First-principles data

C₁₂H₁₄N₂S₆ (P1̄, no. 2) | r²SCAN+rVV10 shifted to the HSE06 gap | long-wavelength index of refraction: 2.33 | ε_inf: 5.42 | index of refraction n for 589 nm light: 2.63 | double refraction at long wavelengths: 1.029 | birefringence at 589 nm: 1.865 | direct absorption edge (α = 1 μm⁻¹): 1.73 eV
BiSiF7 (P21) | r²SCAN shifted to the HSE06 gap | long-wavelength index of refraction: 1.55 | ε_inf: 2.41 | index of refraction n for 589 nm light: 1.57 | double refraction at long wavelengths: 0.016 | birefringence at 589 nm: 0.016 | Abbe's number: 59
K2Ca3Si3O10 (P-1) | r²SCAN shifted to the HSE06 gap | long-wavelength index of refraction: 1.64 | ε_inf: 2.69 | index of refraction n for 589 nm light: 1.65 | double refraction at long wavelengths: 0.010 | birefringence at 589 nm: 0.010 | Abbe's number: 65
K₂CaSnBr₆ (R3, no. 146) | r²SCAN+rVV10 shifted to the HSE06 gap | long-wavelength index of refraction: 1.87 | ε_inf: 3.49 | index of refraction n for 589 nm light: 1.94 | double refraction at long wavelengths: 0.019 | birefringence at 589 nm: 0.019 | Abbe's number: 17
Y₆NiBr₁₀ (P1̄, no. 2) | r²SCAN+rVV10 shifted to the HSE06 gap | long-wavelength index of refraction: 2.63 | ε_inf: 6.93 | index of refraction n for 589 nm light: 1.69 | double refraction at long wavelengths: 0.143 | birefringence at 589 nm: 0.222 | direct absorption edge (α = 1 μm⁻¹): 0.97 eV
Co₅(TeO₃)₄Cl₂ (C2/c, no. 15) | r²SCAN+U+rVV10 shifted to the HSE06 gap | long-wavelength index of refraction: 2.05 | ε_inf: 4.22 | index of refraction n for 589 nm light: 2.11 | double refraction at long wavelengths: 0.110 | birefringence at 589 nm: 0.128 | Abbe's number: 24
Cs4Tc6Se13 (C2/c) | r²SCAN+rVV10 shifted to the HSE06 gap | long-wavelength index of refraction: 2.92 | ε_inf: 8.52 | index of refraction n for 589 nm light: 3.52 | double refraction at long wavelengths: 0.118 | birefringence at 589 nm: 0.285 | direct absorption edge (α = 1 μm⁻¹): 1.77 eV
C₉H₁₈N₄O₂ (P1̄, no. 2) | r²SCAN+rVV10 shifted to the HSE06 gap | long-wavelength index of refraction: 1.63 | ε_inf: 2.67 | index of refraction n for 589 nm light: 1.65 | double refraction at long wavelengths: 0.081 | birefringence at 589 nm: 0.086 | Abbe's number: 53
AsOF (P2₁, no. 4) | r²SCAN+rVV10 shifted to the HSE06 gap | long-wavelength index of refraction: 1.73 | ε_inf: 3.00 | index of refraction n for 589 nm light: 1.76 | double refraction at long wavelengths: 0.077 | birefringence at 589 nm: 0.085 | Abbe's number: 37
Li5OsO5 (C2/m) | r²SCAN shifted to the HSE06 gap | long-wavelength index of refraction: 2.18 | ε_inf: 4.76 | index of refraction n for 589 nm light: 2.41 | double refraction at long wavelengths: 0.518 | birefringence at 589 nm: 0.892 | direct absorption edge (α = 1 μm⁻¹): 2.75 eV
TlCa2AcTe4 (P2/m) | r²SCAN+rVV10 shifted to the HSE06 gap | long-wavelength index of refraction: 2.67 | ε_inf: 7.14 | index of refraction n for 589 nm light: 2.96 | double refraction at long wavelengths: 0.049 | birefringence at 589 nm: 0.070 | direct absorption edge (α = 1 μm⁻¹): 2.63 eV
Na₂SnSiS₄ (Pmn2₁, no. 31) | r²SCAN+rVV10 shifted to the HSE06 gap | long-wavelength index of refraction: 2.33 | ε_inf: 5.44 | index of refraction n for 589 nm light: 2.53 | double refraction at long wavelengths: 0.339 | birefringence at 589 nm: 0.556 | Abbe's number: 7.2
Fr₂AgCl₄ (P4/mmm, no. 123) | r²SCAN+rVV10 shifted to the HSE06 gap | long-wavelength index of refraction: 1.76 | ε_inf: 3.09 | index of refraction n for 589 nm light: 1.67 | double refraction at long wavelengths: 0.251 | birefringence at 589 nm: 0.095 | direct absorption edge (α = 1 μm⁻¹): 1.73 eV
CuAlCl4 (Pna21) | r²SCAN+rVV10 shifted to the HSE06 gap | long-wavelength index of refraction: 1.74 | ε_inf: 3.01 | index of refraction n for 589 nm light: 1.76 | double refraction at long wavelengths: 0.014 | birefringence at 589 nm: 0.015 | Abbe's number: 44
As₅Te₇I (Cm, no. 8) | r²SCAN+rVV10 shifted to the HSE06 gap | long-wavelength index of refraction: 4.60 | ε_inf: 21.2 | index of refraction n for 589 nm light: 5.23 | double refraction at long wavelengths: 0.532 | birefringence at 589 nm: 0.106 | direct absorption edge (α = 1 μm⁻¹): 0.85 eV
Mo₃(PO₄)₄ (P2₁/c, no. 14) | r²SCAN+U shifted to the HSE06 gap | long-wavelength index of refraction: 1.91 | ε_inf: 3.64 | index of refraction n for 589 nm light: 2.03 | double refraction at long wavelengths: 0.115 | birefringence at 589 nm: 0.235 | direct absorption edge (α = 1 μm⁻¹): 1.82 eV
Pb₆CdTeO₁₀ (C222₁, no. 20) | r²SCAN shifted to the HSE06 gap | long-wavelength index of refraction: 2.32 | ε_inf: 5.36 | index of refraction n for 589 nm light: 2.43 | double refraction at long wavelengths: 0.029 | birefringence at 589 nm: 0.042 | Abbe's number: 14
AgCd₃PS₆ (Cc, no. 9) | r²SCAN shifted to the HSE06 gap | long-wavelength index of refraction: 2.33 | ε_inf: 5.42 | index of refraction n for 589 nm light: 2.45 | double refraction at long wavelengths: 0.010 | birefringence at 589 nm: 0.019 | direct absorption edge (α = 1 μm⁻¹): 2.73 eV
RbMnSbI₆ (P312, no. 149) | r²SCAN+U+rVV10 shifted to the HSE06 gap | long-wavelength index of refraction: 2.24 | ε_inf: 5.03 | index of refraction n for 589 nm light: 2.45 | double refraction at long wavelengths: 0.081 | birefringence at 589 nm: 0.128 | Abbe's number: 6.8
tetragonal CsN3 (I4/mcm) | r²SCAN shifted to the HSE06 gap | long-wavelength index of refraction: 1.72 | ε_inf: 2.96 | index of refraction n for 589 nm light: 1.75 | double refraction at long wavelengths: 0.318 | birefringence at 589 nm: 0.352 | Abbe's number: 29
Ca₂V(PO₄)(P₂O₇) (P2₁/c, no. 14) | r²SCAN+U shifted to the HSE06 gap | long-wavelength index of refraction: 1.69 | ε_inf: 2.87 | index of refraction n for 589 nm light: 1.71 | double refraction at long wavelengths: 0.028 | birefringence at 589 nm: 0.033 | Abbe's number: 56
CaTiF₆ (R3̄, no. 148) | r²SCAN shifted to the HSE06 gap | long-wavelength index of refraction: 1.46 | ε_inf: 2.12 | index of refraction n for 589 nm light: 1.47 | double refraction at long wavelengths: 0.001 | birefringence at 589 nm: 0.001 | Abbe's number: 52
C13H20O4 (C2) | r²SCAN+rVV10 shifted to the HSE06 gap | long-wavelength index of refraction: 1.57 | ε_inf: 2.45 | index of refraction n for 589 nm light: 1.58 | double refraction at long wavelengths: 0.016 | birefringence at 589 nm: 0.017 | Abbe's number: 68
Li₅NBr₂ (Immm, no. 71) | r²SCAN shifted to the HSE06 gap | long-wavelength index of refraction: 1.84 | ε_inf: 3.39 | index of refraction n for 589 nm light: 1.91 | double refraction at long wavelengths: 0.025 | birefringence at 589 nm: 0.027 | Abbe's number: 17